## an O vacancy in amorphous InGaZnO4 of low density (5.24 g/cm³), 168-atom sample no. 5, Fermi level at the conduction band minimum, against ½O2
HISS results
remark: a learned potential made the glass; not checked against measurements; corrected for the glass's own relaxation
E_form (q = +2, most stable site): 3.00 eV